vanadium–ruthenium neutral-atom pair in isolation, lowest electronic state found, head-on collision, by centre-of-mass energy; scalar-relativistic CCSD(T) (remark: not checked against measurements; a point of its curve is missing; less sure, as one determinant describes the pair poorly); r_min at 1 eV: 1.485 Å; r_min at 3 eV: 1.445 Å
an isolated pair of neutral P and Mn atoms, lowest electronic state found, head-on collision, by centre-of-mass energy; scalar-relativistic CCSD(T) (remark: not checked against measurements); r_min at 3000 eV: 0.3015 Å